Simulation summary

When the (100) surface of PdBaP (I41md) (slab thickness = 8.7 Å) is calculated with GGA-PBEsol, the calculated electronic band gap is 0.00 eV.

We ran HISS on the (101) surface of Cd2GeSe4 (I-42m) (5.2 Å film) and found that its calculated electronic band gap is 3.38 eV.

When Sr4Ag3AuBi4 (P-43m) is calculated with GGA-PBEsol, the atomic volume is 29.4 Å³ per atom.

When AlGa2Sr (Pnma) is calculated with TM (remark: doubtful: it includes the strain energy of another functional's geometry), the enthalpy of formation is -0.41 eV per atom.

When the neutral Al_P defect (site 3 of 6) in Al2GaIn3P6 (Pm) (simulation box of 24 atoms) is calculated with HSE06, the calculated largest energy gap near the Fermi level is 0.503 eV and the calculated gap between the highest occupied and lowest unoccupied levels is 0.000 eV.

When InTi2N MAX phase is calculated with r²SCAN+SOC, the density of states within about 0.4 eV of the Fermi energy is 0.508 states/eV per atom.

We ran rVV10 on AlSc4YN6 (C2/m) and found that its calculated largest energy gap near the Fermi level is 0.268 eV and its calculated gap between the highest occupied and lowest unoccupied levels is 0.268 eV.

When the Sn_Al defect in AlGaCu2Se4 (I-42m) (1-in-5 replacement) is calculated with GGA-PBEsol, the substitution energy E_sub is 1.81 eV.

We ran MACE-MPA-0 (machine-learned potential) on the (11-20) surface of ZnNiPdSr (R3m) (slab thickness = 6.4 Å) and found that its surface energy per unit area is 0.91 J/m^2.

We ran SevenNet-0 (machine-learned potential) on the (001) surface of Ni2Mo (Cmcm) (slab thickness = 6.2 Å) and found that its surface energy per unit area is 2.24 J/m^2.

We ran LAK on the Cd_Al defect (site 6 of 10) in Al5Ag (P3m1) (1-in-40 replacement) (remark: doubtful: it includes the strain energy of another functional's geometry) and found that its substitution energy E_sub is 1.03 eV.

When GaZn8Au6 (R-3) is calculated with HSE06 (remark: doubtful: it includes the strain energy of another functional's geometry), the enthalpy of formation is -0.21 eV per atom.

When the (100) surface of V2WSi2 (P4/mbm) (12.9 Å film) is calculated with N12 (remark: doubtful: it includes the strain energy of another functional's geometry), the surface energy per unit area is 2.86 J/m^2.

When the (100) surface of Zr2Sr2Sb2OF2 (I4/mmm) (slab thickness = 8.6 Å) is calculated with HSE06 (remark: doubtful: it includes the strain energy of another functional's geometry), the surface energy per unit area is 0.97 J/m^2.

We ran MACE-MPA-0 (machine-learned potential) on Ga5Co2Sr (Immm) and found that its bulk modulus B is 69 GPa.

We ran PET-OMat-S (machine-learned potential) on the neutral V_Au defect in In4AuPd5 (P4/mmm) (40-atom supercell, referenced to the pure elements) and found that its defect formation enthalpy ΔH_f is 0.93 eV.

When the (001) surface of BaAsF (Cmcm) (4.3 Å film) is calculated with SevenNet-l3i5 (machine-learned potential), the surface energy per unit area is 0.30 J/m^2.

When a neutral Lu-on-K antisite in KLuO2 (R-3m) (28-atom cell) is calculated with TM (remark: doubtful: the moment doesn't fit the electron count, so bands are partly filled on this k-mesh), the net spin magnetic moment per cell is 1.458 μ_B and the largest local spin magnetic moment μ_spin is 0.521 μ_B.

When the (11-20) surface of LaYAsSb (R3m) (10.8 Å film) is calculated with PET-OMat-S (machine-learned potential), the surface energy per unit area is 1.02 J/m^2.

When the (10-10) surface of FeV2 (P-3m1) (slab thickness = 14.0 Å) is calculated with r²SCAN, the work function Φ is 4.02 eV.

We ran r²SCAN on Ge2Si7C3 (Cm) and found that its Ge–neighbour distance averaged over the 3 closest atoms is 2.172 angstrom.

When Ru2Co3Mn (Amm2) is calculated with r²SCAN (remark: doubtful: it includes the strain energy of another functional's geometry), the enthalpy of mixing ΔH_mix from the Amm2 end members MnRu5 and MnCo5 is 178.3 meV/atom.

We ran DD-r²SCANH on the Sb_Se defect in Cd3MgS2Se2 (Amm2) (1-in-8 replacement) and found that its calculated gap between the highest occupied and lowest unoccupied levels is 0.000 eV.

We ran GGA-PBEsol on P substituting for As in YZrAs (P4/nmm) (1 in 8) and found that its density of states within about 0.4 eV of the Fermi energy is 0.803 states/eV per atom.